Calculated properties

Task: estimate the optB86b-vdW result for AbbA/CaaC/AccA/CbbC-stacked 4-layer InSe (stacking order: bottom → top, anions: uppercase) (remark: not checked against measurements; sensitive to the choice of valence shells).
Answer: interlayer binding energy (per interface) 18.72 meV/Å²

Q: What does rev-vdW-DF2 give for parallel bilayer GaS sliding from the AbbA BccB to the AbbA CaaC configuration (biaxial strain ε = +4%, site order: bottom to top, uppercase = anion) (remark: not checked against measurements; this method probably binds layers somewhat too strongly)?
A: The interlayer binding energy is 15.52 meV/Å², the sliding barrier is 17.01 meV per unit cell and the sliding barrier per area is 1.401 meV/Å².

Task: estimate the optB86b-vdW result for a vertical stack of GaSe-type monolayer AlTe (top) and polar monolayer α-In2Se3 (bottom) (1×1/1×1 commensurate cells, polar layer strained to fit, polarization directed away from AlTe (GaSe type), which sits on the polar layer's sixfold face) (remark: not checked against measurements; sensitive to the choice of valence shells).
Answer: interlayer binding energy 20.91 meV/Å² and interlayer spacing between the facing atomic planes 3.090 Å

Task: estimate the rev-vdW-DF2 result for single-layer GaSe stacked on polar single-layer In2Te3 with the α-In2Se3 structure (cells: 2×2 on √3×√3, twist: 30°, polar layer: strained to match, dipole toward GaSe, fourfold side at the interface) (remark: not checked against measurements; sensitive to the choice of valence shells).
Answer: interlayer binding energy 12.26 meV/Å² and interlayer spacing between the facing atomic planes 3.570 Å